We ran r2SCAN+rVV10 on Sc-doped m-HfO₂ (P21/c), 6.25 cat% Sc, with 1.56% compensating O vacancies (+3% biaxial strain relative to the polar phase's (001) plane, lowest-energy orientation for this phase, one Hf₃₀Sc₂O₆₃ SQS cell) and found that its mean Born effective charge of Sc is 3.86 e, its mean Born effective charge of Hf is 5.10 e and its mean Born effective charge of O is -2.55 e.
When Sc-doped tetragonal (P42/nmc) ZrO₂ with Sc on 6.25% of cation sites and compensating vacancies on 1.56% of O sites (-2% biaxial strain relative to the polar phase's (001) plane, lowest-energy orientation for this phase, one Zr₃₀Sc₂O₆₃ SQS cell) is calculated with r2SCAN+rVV10, the mean Born effective charge of Sc is 4.00 e, the mean Born effective charge of Zr is 5.44 e and the mean Born effective charge of O is -2.72 e.
We ran r2SCAN+rVV10 on polar orthorhombic (Pca21) Hf₀.₅Zr₀.₅O₂ with Sc on 12.5% of the cation sites and compensating vacancies on 3.12% of the O sites (relaxed lattice parameters and positions (zero stress), one Hf₁₄Zr₁₄Sc₄O₆₂ SQS, no configurational averaging) and found that its mean Born effective charge of Sc is 3.93 e, its mean Born effective charge of Hf is 5.19 e, its mean Born effective charge of Zr is 5.29 e and its mean Born effective charge of O is -2.62 e.
When polar orthorhombic (Pca21) HfO₂ with Sc on 12.5% of the cation sites and compensating vacancies on 3.12% of the O sites ((111) film, in-plane biaxial strain 0%, a single quasi-random Hf₂₈Sc₄O₆₂ configuration) is calculated with r2SCAN+rVV10, the mean Born effective charge of Sc is 3.93 e, the mean Born effective charge of Hf is 5.15 e and the mean Born effective charge of O is -2.58 e.
We ran r2SCAN+rVV10 on Sc-doped tetragonal (P42/nmc) Hf₀.₅Zr₀.₅O₂ with Sc on 6.25% of cation sites and compensating vacancies on 1.56% of O sites (+2% biaxial strain relative to the polar phase's (111) plane, lowest-energy orientation for this phase, one Hf₁₅Zr₁₅Sc₂O₆₃ SQS cell) (remark: the tetragonal cell is distorted, and is tetragonal only on average) and found that its mean Born effective charge of Sc is 3.90 e, its mean Born effective charge of Hf is 5.22 e, its mean Born effective charge of Zr is 5.31 e and its mean Born effective charge of O is -2.63 e.